{"compound": "Mg3ZnO4", "space_group": "R-3m", "method": "SevenNet-l3i5 (machine-learned potential)", "bulk elastic modulus [GPa]": 147}